RbPrSe2 (#166) by r²SCAN+rVV10 => electron DOS effective mass 1.3 m_0, CB effective density of states at 300 K 3.8e+19 cm^-3, energy separation between the two lowest conduction bands 2.24 eV, effective mass of a hole (m*h) 0.76 m_0, valence band DOS mass 1.5 m_0, valence-band effective DOS at 300 K 4.5e+19 cm^-3
Rb3AgMn2Br8 (P-3m1) by r²SCAN+U+rVV10 => electron DOS effective mass 0.46 m_0, CB effective density of states at 300 K 7.9e+18 cm^-3, energy offset of the next same-spin conduction band 0.63 eV, effective mass of a hole (m*h) 1.9 m_0, valence band DOS mass 3.5 m_0, valence-band effective DOS at 300 K 1.7e+20 cm^-3
Sr3NiGe2O8 (P-3m1) by r²SCAN+U => electron DOS effective mass 8.4 m_0, CB effective density of states at 300 K 6.1e+20 cm^-3, energy offset of the next same-spin conduction band 0.11 eV, effective mass of a hole (m*h) 2.4 m_0, valence band DOS mass 5.4 m_0, valence-band effective DOS at 300 K 3.2e+20 cm^-3
Rb2UO2Cl4 (#12) by r²SCAN+rVV10 => electron DOS effective mass 38 m_0, CB effective density of states at 300 K 5.8e+21 cm^-3, energy separation between the two lowest conduction bands 0.11 eV, effective mass of a hole (m*h) 3.8 m_0, valence band DOS mass 8.8 m_0, valence-band effective DOS at 300 K 6.6e+20 cm^-3
Na3USn2Se6 (#12) by r²SCAN+rVV10 => electron DOS effective mass 10 m_0, CB effective density of states at 300 K 8e+20 cm^-3, energy offset of the next same-spin conduction band 0.01 eV, effective mass of a hole (m*h) 0.90 m_0, valence band DOS mass 2.3 m_0, valence-band effective DOS at 300 K 9e+19 cm^-3
TiSiTe6 (#12) by r²SCAN+rVV10 => electron DOS effective mass 1.3 m_0, CB effective density of states at 300 K 3.8e+19 cm^-3, energy separation between the two lowest conduction bands 0.21 eV, effective mass of a hole (m*h) 0.34 m_0, valence band DOS mass 1.3 m_0, valence-band effective DOS at 300 K 3.8e+19 cm^-3
NbVO5 (#62) by r2SCAN => electron DOS effective mass 1.0 m_0, CB effective density of states at 300 K 2.5e+19 cm^-3, energy separation between the two lowest conduction bands 0.00 eV, effective mass of a hole (m*h) 2.7 m_0, valence band DOS mass 5.2 m_0, valence-band effective DOS at 300 K 3e+20 cm^-3
Ag2PdRuF8 (#2) by r2SCAN => electron DOS effective mass 27 m_0, CB effective density of states at 300 K 3.5e+21 cm^-3, energy offset of the next same-spin conduction band 0.19 eV, effective mass of a hole (m*h) 9.8 m_0, valence band DOS mass 13 m_0, valence-band effective DOS at 300 K 1.1e+21 cm^-3